R-3m KSmS2(10-11) on a F-43m ZnS(110) substrate
functional: r2SCAN+rVV10 with HSE06 band edges
remark: 4f levels left out
ΔE_v (KSmS2 relative to ZnS): 0.285 eV
ΔE_c (KSmS2 relative to ZnS): -0.0279 eV

monolayer WSSe (Se side down) on In(001)
functional: r2SCAN+rVV10 with HSE06 band edges
remark: this method failed a lab check: a barrier's change between two contacts, against spectra
Schottky barrier Φ_n: 0.822 eV
Schottky barrier Φ_p: 1.11 eV

bilayer with MoTe2 on top of SnSe2
functional: HSE06 with r2SCAN's spin-orbit shift
remark: unreliable, as it has next to no gap
calculated bandgap of SnSe2: 1.45 eV
calculated bandgap of MoTe2: 1.37 eV

Pnnm CaCl2(100) deposited on P42/mnm SnO2(110)
functional: r2SCAN+rVV10
work of separation: 1.14 J/m^2
shortest interatomic distance across the interface: 2.21 Å
interface dipole: 0.186 eV